First-principles data

the gas-phase reaction AlMe(OH)2 → Al(OH)2 + Me was studied in a collision-limit estimate on r²SCAN-D4//PBE0-D3(BJ) (remark: not checked against measurements), where its log10 of an upper bound on the high-pressure rate constant in s⁻¹ at 200 °C equals -18.1, its log10 of an upper bound on the high-pressure rate constant in s⁻¹ at 300 °C equals -11.9 and its log10 of an upper bound on the high-pressure rate constant in s⁻¹ at 400 °C equals -7.5.
Within r²SCAN+rVV10, polar orthorhombic (Pca21) ZrO2 with Ti on 6.25% of the cation sites ((001) film at +1% biaxial strain, one quasi-random Zr30Ti2O64 cell) (remark: not checked against measurements) is found to have a lattice parameter a of 5.317 angstrom, a lattice parameter b of 5.091 angstrom and a lattice parameter c of 5.044 angstrom.
Within RPBE ΔSCF on r²SCAN+rVV10 geometries, a Ta atom (bonded to 5 N, and to 2 Rh of the surface) of intact adsorbed Ta(NMe2)5 on clean Rh(111) (coverage 1.01 per nm²) (remark: its lab check passed, but had no case like this; its calibration, in a metal, may not carry over; at best metastable, as a reacted form is lower; less sure for a transition metal in a compound) is found to have a Ta 4f7/2 binding energy (referenced to the Fermi level, calibrated to one measured line) of 24.16 eV.
Within RPBE, a near-interface Ge dangling bond with three O back-bonds at GeO2/Ge(001) (3.7 Å into the amorphous GeO2 from interface 2, total charge 0, reaction: Ge-H + H′2 → Ge-H′ + HH′) (remark: one path at one site in one model; the products have a lower arrangement; not checked against measurements) is found to have an E_final − [E(isolated neutral passivated site) + E(H2, gas)] of 0.62 eV.